Simulation summary

When a neutral interstitial hydrogen atom in hcp zirconium (36 atoms per supercell, pure elements as reference) is calculated with PET-MAD-S 1.6 (machine-learned potential), the defect formation enthalpy ΔH_f is -0.69 eV.